First-principles data

We ran r²SCAN on a (101) slab of MnB₄ (manganese tetraboride) in Pnnm (top layer B, then B and Mn) and found that its moment within spheres of topmost atoms (Mn) is 0.54 μB.
When a (101) slab of infinite-layer SrCuO₂ in P4/mmm (top layer a half layer of O, then SrCuO) is calculated with r²SCAN, the moment within spheres of topmost atoms (Cu) is 0.39 μB.